Relaxed structures from a DFT study of these cases:
- C on O's site with added H near the interface of amorphous HfO2 on amorphous In3GaZn2O8
- C on O's site near the interface of amorphous HfO2 on amorphous In3GaZn2O8

They can include metastable forms and reference structures, such as a clean host or a free molecule. Learned potentials proposed many of the starting structures, and made any amorphous part.

A periodic cell (CGa10Hf40In30O159Zn20, charge +6), relaxed in r2SCAN:
260
Lattice="11 0 0 0 11 0 0 0 26.6804" pbc="T T T"
O 5.214 3.305 0.005
In 1.674 9.253 0.236
O 4.28 5.8 0.4
O 5.017 10.996 0.54
Ga 0.805 4.076 0.739
O 3.41 8.293 0.76
In 9.628 1.817 0.912
O 10.464 5.419 0.928
O 0.302 7.801 1.126
Zn 4.918 1.797 1.163
O 7.016 5.475 1.408
O 7.441 9.643 1.464
Zn 6.936 7.557 1.578
In 9.591 9.406 1.797
O 0.518 2.601 1.916
Zn 5.678 4.161 1.855
O 0.652 10.223 1.866
Zn 7.17 0.522 2.02
In 1.835 0.94 1.969
In 4.739 9.533 1.985
O 1.863 4.984 2.085
In 3.559 6.551 2.174
O 8.846 7.383 2.172
O 9.194 0.436 2.445
O 6.402 2.362 2.385
In 8.799 5.197 2.359
Ga 0.606 6.413 2.365
O 3.492 2.083 2.566
O 5.278 7.654 2.775
O 9.076 3.196 2.909
O 3.03 10.401 3.088
Zn 3.066 3.816 3.27
O 4.656 4.96 3.323
O 1.94 7.337 3.265
O 5.733 10.831 3.403
O 10.508 5.718 3.711
In 1.408 9.241 3.655
Zn 7.451 2.492 3.941
In 10.989 3.485 3.878
Zn 4.159 0.809 3.958
O 10.27 9.228 4
O 0.703 1.277 4.255
In 9.897 0.294 4.434
In 9.213 7.392 4.44
O 7.853 5.538 4.455
In 5.875 6.45 4.465
O 7.29 8.113 4.518
O 7.911 0.773 4.897
O 1.92 3.665 4.912
In 6.717 9.947 5.002
O 3.687 6.7 5.248
O 3.597 1.19 5.782
O 7.074 3.189 5.82
O 10.01 3.553 5.764
Ga 8.399 4.468 5.841
O 1.581 8.906 5.796
In 1.644 1.736 6.014
O 4.835 9.595 6.003
In 2.602 5.216 6.149
O 9.685 7.734 6.481
Ga 4.359 7.876 6.46
O 10.171 0.326 6.615
O 5.872 6.873 6.649
In 7.898 1.3 6.944
Zn 5.47 3.322 6.918
C 2.116 9.242 6.854
Ga 4.486 0.119 6.982
Zn 9.568 9.537 6.987
O 7.587 10.123 7.021
O 5.771 1.422 7.375
O 1.027 5.454 7.433
O 2.071 10.415 7.378
O 3.892 4.212 7.463
O 8.637 5.168 7.574
O 2.825 8.334 7.578
In 10.618 3.943 7.789
O 1.036 2.279 7.937
Ga 9.09 6.922 7.965
Zn 6.36 6.018 8.232
O 9.077 2.36 8.263
In 10.631 0.717 8.701
O 6.27 4.08 8.796
O 4.65 10.414 8.753
Zn 1.351 6.551 8.943
O 7.579 7.533 8.886
In 6.86 9.577 8.87
O 9.903 9.723 8.973
O 10.38 6.854 9.319
Zn 5.482 1.289 9.369
O 7.234 0.576 9.548
In 2.76 9.781 9.503
Zn 2.14 2.161 9.551
In 4.283 4.457 9.566
In 8.071 3.608 9.682
O 10.137 4.211 9.896
O 5.195 6.45 9.857
O 1.539 0.333 9.987
O 4.045 2.337 10.02
O 1.483 8.19 10.091
O 2.583 5.599 10.165
Ga 10.591 8.634 10.264
O 10.103 1.09 10.662
Ga 9.78 5.903 10.864
O 6.463 9.154 10.905
In 6.977 7.133 11.039
In 3.704 7.198 11.146
O 7.992 5.332 11.159
O 1.598 2.843 11.284
O 9.182 7.754 11.318
In 8.174 0.701 11.354
O 3.606 9.303 11.429
O 8.279 2.778 11.668
In 10.485 2.955 11.712
Zn 0.703 0.392 11.792
Ga 5.235 10.074 11.893
O 0.004 9.547 12.004
O 4.048 4.196 12.068
In 1.95 4.756 12.062
O 5.627 0.89 12.152
In 3.877 2.104 12.198
O 10.828 5.225 12.229
O 5.382 6.886 12.56
Zn 7.992 4.273 12.944
O 2.543 6.659 12.873
In 1.355 8.36 13.009
O 7.988 10.554 13.015
O 10.806 1.445 13.192
In 9.188 8.796 13.156
Ga 4.954 5.233 13.306
O 2.635 0.921 13.365
O 6.307 4.106 13.742
O 5.233 9.866 13.753
O 1.264 3.921 13.947
O 10.699 7.492 13.927
O 7.766 7.575 13.975
Zn 5.95 8.026 14.12
Hf 6.458 0.43 14.394
O 9.234 4.459 14.39
Hf 10.969 5.548 14.433
Zn 3.374 10.427 14.439
Hf 1.232 2.021 14.689
O 2.399 8.703 14.742
Zn 9.915 0.63 14.875
O 5.156 1.893 15.015
O 4.307 5.357 15.03
O 0.637 10.863 15.324
O 8.183 0.316 15.432
Zn 8.281 6.716 15.599
Hf 3.226 7.045 15.624
O 10.538 2.38 15.692
Hf 5.838 3.886 15.77
O 1.495 5.976 15.807
O 5 8.019 15.751
O 2.501 2.355 16.208
O 9.976 5.896 16.243
O 5.921 10.796 16.235
O 7.483 2.71 16.271
O 3.161 10.709 16.341
O 6.962 5.421 16.375
Hf 9.252 3.792 16.46
Hf 1.401 9.717 16.793
Hf 4.374 1.21 16.912
O 7.699 7.949 17.048
O 4.702 3.375 17.32
Hf 5.882 8.952 17.322
Hf 7.834 0.879 17.383
O 2.606 7.871 17.383
O 10.863 8.251 17.386
O 0.147 4.109 17.575
Hf 0.613 6.335 17.687
O 9.563 10.672 17.662
Hf 2.025 3.291 17.915
O 9.252 2.089 18.214
O 8.632 4.617 18.201
O 5.989 1.283 18.347
Hf 7.105 6.011 18.375
Hf 9.105 8.792 18.363
O 5.364 7.395 18.476
O 1.335 10.672 18.515
O 4.549 9.934 18.572
O 7.298 10.043 18.559
O 3.385 1.879 18.689
O 2.193 5.17 18.683
O 0.903 2.135 19.12
Hf 10.513 0.559 19.274
O 5.995 4.813 19.35
Hf 5.263 3.003 19.485
Hf 10.064 3.675 19.461
O 10.693 5.861 19.505
O 8.384 7.177 19.493
Hf 3.656 8.168 19.468
O 1.535 7.721 19.782
O 10.055 9.484 20.011
Hf 2.543 0.681 20.146
Hf 5.942 10.741 20.102
O 6.848 2.429 20.524
O 9.838 1.94 20.697
O 8.724 4.504 20.738
Hf 1.56 5.772 20.651
O 3.657 6.552 20.668
O 4.543 1.053 20.764
O 2.757 9.717 20.776
O 0.665 0.187 21.027
O 0.5 3.986 21.038
O 5.129 9.058 20.955
O 4.312 3.686 21.171
Hf 9.311 6.343 21.178
Hf 0.741 9.066 21.223
O 7.398 10.701 21.408
O 2.318 1.936 21.748
O 0.133 6.959 21.889
Hf 7.505 3.48 22.014
Hf 0.33 2.137 22.097
O 8.027 7.608 22.087
Hf 4.415 5.48 22.25
O 6.423 5.194 22.397
O 2.282 5.594 22.539
Hf 3.945 9.132 22.643
Hf 4.169 2.159 22.697
Hf 8.233 9.518 22.662
O 2.004 8.537 22.837
O 10.246 9.386 22.802
O 4.207 0.038 23.147
O 8.846 5.37 23.11
O 6.217 2.351 23.281
O 8.938 2.592 23.269
O 4.862 7.358 23.297
O 0.636 0.661 23.736
O 4.076 4.045 23.674
O 0.469 3.241 23.823
Hf 7.214 6.606 23.785
Hf 1.393 6.839 23.808
O 7.267 8.653 24.255
O 8.631 10.894 24.272
Hf 9.743 4.163 24.508
O 3.247 1.847 24.618
Hf 7.55 1.676 24.675
Hf 10.526 10.249 24.68
O 10.946 5.887 24.873
O 3.736 9.184 24.882
O 6.136 0.193 24.964
O 5.743 5.791 25.047
O 2.825 6.277 25.06
O 0.582 8.47 25.223
Hf 4.127 0.105 25.28
Hf 1.201 1.895 25.276
O 8.047 3.493 25.486
O 8.395 6.314 25.529
Hf 3.856 4.358 25.639
Hf 4.488 7.391 25.657
Hf 7.293 9.841 26.05
O 10.843 0.57 26.195
O 10.596 3.138 26.202
O 9.293 9.091 26.236
O 2.164 3.524 26.315
Zn 6.976 4.881 26.252
Hf 10.098 7.1 26.253
O 2.376 0.315 26.541
O 6.048 8.287 26.585
O 7.918 0.945 26.662

A periodic cell (CGa10Hf40In30O159Zn20, charge +4), relaxed in HSE06:
260
Lattice="11 0 0 0 11 0 0 0 26.6804" pbc="T T T"
O 5.169 3.378 0.063
In 1.678 9.243 0.181
O 4.248 5.864 0.377
O 4.983 0.051 0.533
Ga 0.774 4.061 0.739
O 3.423 8.338 0.755
In 9.635 1.783 0.866
O 10.438 5.373 0.963
O 0.421 7.74 1.075
Zn 4.893 1.842 1.196
O 7.005 5.438 1.44
O 7.368 9.688 1.441
Zn 6.877 7.523 1.507
O 8.858 7.38 1.624
In 9.51 9.43 1.765
O 0.594 10.221 1.784
In 1.833 0.935 1.902
O 0.489 2.555 1.873
Zn 5.692 4.166 2.002
O 1.853 4.98 2.037
In 4.758 9.571 1.978
Zn 7.125 0.531 2.06
In 3.574 6.563 2.173
O 9.152 0.455 2.425
O 6.405 2.361 2.432
In 8.791 5.254 2.396
Ga 0.62 6.386 2.351
O 3.461 2.09 2.569
O 5.271 7.685 2.785
O 9.1 3.269 2.982
O 2.998 10.413 2.958
Zn 3.037 3.836 3.28
O 1.962 7.287 3.283
O 4.615 5.029 3.372
In 1.393 9.184 3.471
O 5.684 10.833 3.47
O 10.406 5.91 3.68
In 0.004 3.377 3.934
O 10.221 9.17 3.888
Zn 4.058 0.786 3.993
Zn 7.513 2.491 3.965
O 0.61 1.286 4.241
In 9.87 0.212 4.397
O 7.347 8.198 4.396
O 7.795 5.633 4.538
In 5.753 6.632 4.629
In 9.21 7.405 4.591
O 1.867 3.737 4.818
O 7.945 0.749 4.933
In 6.671 9.943 5.08
O 3.584 6.727 5.418
O 1.607 9.746 5.491
O 3.477 1.145 5.818
O 7.109 3.188 5.818
O 10.005 3.623 5.776
Ga 8.392 4.507 5.863
In 1.431 1.124 6.126
O 4.902 9.586 6.149
In 2.589 5.114 6.159
C 2.288 9.383 6.488
O 10.375 0.271 6.592
O 9.74 7.756 6.553
O 5.735 7.07 6.71
Ga 3.952 7.962 6.755
Zn 5.495 3.321 6.912
Ga 4.448 0.126 7.013
In 7.853 1.319 6.964
Zn 9.607 9.555 7.087
O 7.67 10.147 7.05
O 5.761 1.418 7.348
O 2.231 10.289 7.436
O 3.938 4.214 7.466
O 1.074 5.416 7.495
O 8.67 5.175 7.598
In 10.7 3.903 7.762
O 1.039 2.182 7.945
Ga 9.149 6.904 8.027
O 9.104 2.309 8.242
Zn 6.289 6.093 8.191
O 3.268 7.772 8.561
O 6.324 4.037 8.734
In 10.636 0.718 8.755
In 6.758 9.552 8.819
O 4.681 10.458 8.804
Zn 1.587 6.612 8.927
O 7.615 7.554 8.874
O 10.009 9.728 9.017
O 10.479 6.873 9.324
Zn 5.516 1.267 9.369
O 7.261 0.526 9.547
Zn 2.172 2.054 9.544
In 4.341 4.396 9.544
In 2.777 9.61 9.496
In 8.119 3.647 9.63
O 10.187 4.176 9.85
O 1.602 0.217 10.011
O 4.07 2.317 10.004
O 5.376 6.242 9.968
O 2.669 5.524 10.224
Ga 10.579 8.637 10.351
O 1.397 8.128 10.549
O 10.143 1.089 10.689
Ga 9.887 5.878 10.828
O 6.47 9.105 10.87
In 7.068 7.109 11.022
In 3.82 7.152 11.021
O 8.104 5.32 11.134
In 8.206 0.698 11.334
O 1.648 2.795 11.279
O 9.206 7.721 11.345
O 3.659 9.222 11.437
O 8.31 2.771 11.607
In 10.534 2.955 11.673
Zn 0.739 0.374 11.818
Ga 5.263 10.025 11.874
O 4.102 4.108 12.106
In 2.039 4.717 12.082
O 10.907 9.618 12.111
O 5.599 0.851 12.152
In 3.857 2.052 12.155
O 10.902 5.155 12.192
O 5.48 6.865 12.554
In 1.411 8.265 12.77
Zn 8.023 4.242 12.9
O 2.704 6.588 12.933
O 7.982 10.575 12.998
O 10.816 1.492 13.192
In 9.242 8.802 13.176
Ga 4.984 5.225 13.271
O 2.631 0.906 13.358
O 5.252 9.844 13.743
O 6.36 4.133 13.75
O 10.785 7.415 13.811
O 1.31 3.899 13.939
O 7.817 7.692 14.071
Zn 5.961 7.999 14.116
Hf 6.449 0.416 14.355
O 9.245 4.471 14.373
Hf 0 5.514 14.395
Zn 3.362 10.372 14.387
O 2.334 8.711 14.595
Hf 1.248 2.001 14.679
Zn 9.896 0.701 14.847
O 5.184 1.902 15.012
O 4.335 5.353 14.999
O 8.166 0.373 15.414
Hf 3.172 7.036 15.441
O 0.609 10.917 15.358
Zn 8.314 6.726 15.62
O 10.561 2.428 15.686
Hf 5.844 3.908 15.75
O 4.942 8.004 15.728
O 1.512 5.915 15.797
O 2.513 2.362 16.206
O 10.011 5.91 16.214
O 5.918 10.8 16.224
O 7.491 2.749 16.292
O 3.161 10.708 16.297
Hf 9.265 3.818 16.443
O 6.962 5.443 16.37
Hf 1.403 9.724 16.756
Hf 4.362 1.232 16.877
O 7.661 7.948 17.067
O 4.713 3.371 17.303
O 2.507 7.853 17.25
Hf 5.839 8.948 17.283
Hf 7.806 0.907 17.363
O 10.819 8.278 17.37
O 0.144 4.13 17.583
Hf 0.645 6.386 17.649
O 9.506 10.695 17.67
Hf 2.011 3.314 17.896
O 9.252 2.109 18.2
O 8.639 4.656 18.181
O 5.965 1.286 18.342
Hf 7.095 6.022 18.361
Hf 9.072 8.813 18.358
O 5.337 7.407 18.47
O 7.252 10.044 18.542
O 1.314 10.683 18.486
O 4.516 9.922 18.555
O 3.375 1.905 18.675
O 2.19 5.179 18.688
O 0.904 2.146 19.107
Hf 10.502 0.583 19.246
O 5.979 4.817 19.317
Hf 10.056 3.704 19.439
Hf 5.245 3.014 19.474
O 10.697 5.896 19.488
O 8.363 7.196 19.492
Hf 3.666 8.171 19.485
O 1.547 7.741 19.757
O 10.043 9.504 19.992
Hf 2.516 0.705 20.119
Hf 5.903 10.736 20.067
O 6.827 2.455 20.519
Hf 1.542 5.795 20.639
O 4.518 1.061 20.744
O 9.834 1.963 20.676
O 8.701 4.524 20.709
O 3.638 6.556 20.685
O 2.729 9.743 20.772
O 5.077 9.05 20.938
O 0.647 0.209 20.998
O 0.481 4.011 21.016
O 4.312 3.706 21.182
Hf 9.299 6.357 21.153
Hf 0.725 9.087 21.2
O 7.345 10.676 21.383
O 2.301 1.956 21.726
O 0.113 6.987 21.869
Hf 7.479 3.519 22.003
Hf 0.313 2.167 22.074
O 8.022 7.612 22.086
Hf 4.372 5.496 22.285
O 6.388 5.223 22.402
O 2.238 5.622 22.542
Hf 3.897 9.152 22.639
Hf 8.212 9.524 22.641
Hf 4.15 2.172 22.684
O 1.966 8.548 22.826
O 10.224 9.411 22.771
O 4.189 0.051 23.137
O 8.825 5.374 23.068
O 6.191 2.372 23.263
O 8.893 2.627 23.258
O 4.82 7.391 23.297
O 0.605 0.692 23.698
O 4.042 4.05 23.692
O 0.415 3.272 23.802
Hf 7.206 6.61 23.785
Hf 1.326 6.857 23.824
O 7.271 8.659 24.241
O 8.607 10.908 24.233
Hf 9.694 4.221 24.53
Hf 7.537 1.695 24.643
O 3.217 1.847 24.595
Hf 10.508 10.264 24.65
O 6.116 0.211 24.948
O 10.902 5.918 24.925
O 3.691 9.214 24.869
O 5.708 5.814 25.037
O 2.795 6.308 25.039
Hf 1.166 1.929 25.233
O 0.553 8.511 25.204
Hf 4.104 0.129 25.274
O 7.997 3.503 25.465
O 8.373 6.245 25.483
Hf 4.458 7.424 25.64
Hf 3.823 4.403 25.657
Hf 7.279 9.876 26.025
O 10.826 0.597 26.142
O 10.559 3.144 26.18
O 9.281 9.149 26.206
O 2.129 3.538 26.285
Zn 6.893 4.851 26.276
Hf 9.995 7.122 26.367
O 2.343 0.318 26.505
O 6.034 8.315 26.535
O 7.919 0.96 26.621

A periodic cell (Ga10Hf40In30O160Zn20), relaxed in r2SCAN:
260
Lattice="11 0 0 0 11 0 0 0 26.6804" pbc="T T T"
O 4.306 5.685 0.314
In 1.69 9.211 0.275
O 5.052 10.96 0.478
Ga 0.794 4.034 0.739
O 3.446 8.214 0.687
In 9.583 1.801 0.944
O 10.463 5.341 0.882
Zn 5.05 1.825 1.06
O 0.374 7.729 1.104
O 6.94 5.256 1.426
Zn 6.87 7.374 1.433
O 7.402 9.624 1.461
O 8.816 7.286 1.565
In 9.576 9.345 1.798
O 0.506 2.565 1.89
In 4.799 9.46 1.933
O 0.661 10.16 1.905
In 1.825 0.921 1.964
O 1.894 4.963 2.016
In 3.642 6.446 2.099
Zn 7.213 0.36 2.342
In 8.821 5.214 2.317
O 3.511 2.151 2.361
Ga 0.712 6.41 2.384
O 9.218 0.374 2.452
Zn 5.877 4.067 2.466
O 6.336 2.21 2.553
O 5.348 7.561 2.736
O 9.058 3.159 2.786
O 3.089 10.41 2.896
O 2.108 7.287 3.236
Zn 2.979 3.756 3.311
O 4.553 4.97 3.498
O 5.728 10.635 3.489
O 10.489 5.818 3.628
Zn 4.258 0.871 3.729
In 1.513 9.202 3.717
O 10.172 9.047 3.886
Zn 7.651 2.414 4.016
In 10.9 3.464 3.957
O 0.618 1.343 4.272
O 7.852 5.529 4.282
In 9.942 0.117 4.485
In 9.195 7.303 4.626
In 5.769 6.502 4.66
O 7.233 8.037 4.807
O 7.921 0.612 4.87
O 1.864 3.771 4.924
In 6.592 9.887 5.255
O 3.658 1.446 5.436
O 9.871 3.846 5.727
O 1.726 9.028 5.682
O 7.184 3.028 5.812
O 3.943 6.864 5.81
In 1.683 1.78 6.024
Ga 8.11 4.632 5.967
In 2.716 5.22 6.263
O 4.724 9.665 6.345
O 6.338 5.474 6.461
Ga 3.227 8.462 6.472
O 10.083 0.301 6.615
O 9.686 7.716 6.584
Ga 4.366 0.417 6.767
In 7.966 1.269 6.978
Zn 5.614 3.446 6.971
Zn 9.578 9.515 7.137
O 7.592 10.1 7.139
O 1.732 0.043 7.348
O 5.782 1.368 7.374
O 3.885 4.082 7.544
O 1.099 5.589 7.457
In 10.659 4.075 7.721
O 8.695 5.14 7.755
O 2.996 0.462 8.043
O 1.053 2.501 7.952
Zn 6.061 6.401 8.039
Ga 9.078 6.91 8.073
O 9.193 2.391 8.219
O 2.921 8.145 8.301
In 10.815 0.756 8.632
O 7.486 7.609 8.801
Zn 1.535 6.785 8.911
O 6.228 3.603 9.008
In 6.817 9.707 9.022
O 9.986 9.792 9.05
O 10.449 6.945 9.326
Zn 5.63 1.513 9.366
Zn 2.22 2.083 9.478
O 7.383 0.681 9.552
In 8.169 3.641 9.62
In 4.326 4.404 9.602
In 2.852 9.784 9.574
O 4.91 10.466 9.713
O 5.291 6.388 9.81
O 10.239 4.274 9.9
O 4.043 2.327 10.082
O 1.623 0.286 10.183
O 2.654 5.649 10.253
Ga 10.58 8.687 10.359
O 10.213 1.161 10.597
O 1.382 8.14 10.628
Ga 9.893 5.926 10.852
In 7.046 7.119 10.975
O 8.079 5.342 11.145
In 3.78 7.2 11.133
O 6.729 9.163 11.147
In 8.323 0.731 11.342
O 1.692 2.865 11.309
O 9.212 7.728 11.354
In 10.586 2.998 11.613
Ga 5.228 10.165 11.64
O 8.4 2.808 11.674
O 3.568 9.209 11.663
Zn 0.683 0.399 11.835
O 4.094 4.159 12.128
In 2.029 4.779 12.118
O 10.844 9.668 12.14
In 3.798 2.057 12.152
O 5.636 0.945 12.276
O 10.91 5.258 12.259
O 5.448 6.828 12.527
In 1.4 8.367 12.811
Zn 8.051 4.271 12.896
O 8.124 10.731 13.109
O 10.799 1.524 13.184
O 2.638 6.617 13.163
In 9.181 8.823 13.173
Ga 5.02 5.2 13.301
O 2.617 0.943 13.463
O 5.253 9.888 13.681
O 6.404 4.133 13.8
O 10.764 7.501 13.904
O 1.276 3.928 13.998
Zn 5.918 8.079 14.01
O 7.76 7.689 14.075
Hf 6.42 0.435 14.302
Zn 3.406 10.362 14.345
O 9.217 4.58 14.418
Hf 0.003 5.588 14.421
Zn 9.799 0.694 14.718
Hf 1.196 2.024 14.687
O 2.273 8.77 14.709
O 4.335 5.327 15.027
O 5.185 1.937 15.07
Hf 3.163 7.013 15.396
O 0.513 10.933 15.37
O 8.118 0.389 15.471
Zn 8.304 6.71 15.587
O 10.47 2.417 15.677
O 4.927 8.004 15.676
Hf 5.831 3.901 15.778
O 1.514 5.923 15.861
O 2.478 2.368 16.218
O 5.859 10.779 16.205
O 10.009 5.95 16.276
O 3.127 10.731 16.283
O 7.487 2.783 16.353
Hf 9.264 3.85 16.435
O 6.954 5.453 16.384
Hf 1.381 9.735 16.681
Hf 4.345 1.213 16.863
O 7.656 7.949 17.051
Hf 5.829 8.941 17.232
O 4.666 3.404 17.34
O 2.542 7.843 17.306
Hf 7.802 0.918 17.374
O 10.823 8.292 17.375
O 0.146 4.11 17.59
Hf 0.658 6.416 17.687
O 9.501 10.684 17.681
Hf 2.024 3.312 17.909
O 9.252 2.087 18.243
O 8.626 4.64 18.205
O 5.946 1.278 18.328
Hf 9.061 8.804 18.34
Hf 7.086 6.02 18.357
O 5.32 7.39 18.434
O 4.5 9.907 18.533
O 7.24 10.032 18.536
O 1.308 10.67 18.472
O 3.365 1.876 18.674
O 2.196 5.173 18.719
O 0.9 2.132 19.117
Hf 10.502 0.56 19.243
O 5.977 4.82 19.342
Hf 10.057 3.677 19.439
Hf 3.601 8.147 19.376
Hf 5.24 3.002 19.454
O 10.679 5.861 19.5
O 8.357 7.186 19.49
O 1.482 7.703 19.727
O 10.021 9.477 20
Hf 2.51 0.663 20.097
Hf 5.906 10.703 20.059
O 6.832 2.438 20.498
Hf 1.527 5.766 20.649
O 4.519 1.036 20.73
O 9.829 1.933 20.701
O 8.705 4.493 20.714
O 3.621 6.578 20.657
O 2.721 9.69 20.727
O 5.096 9.038 20.919
O 0.645 0.168 21.006
O 0.483 3.985 21.035
O 4.267 3.684 21.127
Hf 9.29 6.333 21.154
Hf 0.703 9.059 21.199
O 7.347 10.664 21.391
O 2.29 1.918 21.711
O 0.1 6.964 21.876
Hf 7.493 3.475 22.001
Hf 0.309 2.128 22.095
O 8.02 7.594 22.085
Hf 4.388 5.482 22.218
O 6.399 5.183 22.374
O 2.252 5.623 22.534
Hf 3.905 9.111 22.597
Hf 4.141 2.14 22.654
Hf 8.203 9.508 22.666
O 1.962 8.54 22.815
O 10.219 9.375 22.789
O 4.162 0.02 23.1
O 8.839 5.338 23.066
O 6.179 2.343 23.231
O 8.9 2.587 23.265
O 4.809 7.34 23.264
O 4.022 4.035 23.612
O 0.584 0.653 23.717
O 0.434 3.237 23.808
Hf 7.235 6.568 23.801
Hf 1.335 6.849 23.834
O 8.609 10.897 24.24
O 7.258 8.627 24.253
Hf 9.709 4.179 24.541
O 3.204 1.828 24.557
Hf 7.509 1.673 24.665
Hf 10.492 10.218 24.697
O 3.755 9.167 24.83
O 6.114 0.162 24.889
O 10.908 5.885 24.889
O 5.737 5.757 24.992
O 2.786 6.272 25.038
Hf 4.106 0.092 25.249
O 0.572 8.474 25.229
Hf 1.153 1.86 25.269
O 8.015 3.487 25.466
O 8.38 6.224 25.475
Hf 3.836 4.26 25.588
Hf 4.468 7.344 25.588
Hf 7.252 9.871 26.077
O 10.825 0.529 26.198
O 10.566 3.076 26.17
O 9.262 9.111 26.198
O 5.278 3.094 26.325
O 2.135 3.482 26.276
Zn 6.73 4.646 26.3
Hf 9.996 7.079 26.344
O 2.358 0.27 26.48
O 6.026 8.251 26.539
O 7.899 0.94 26.613
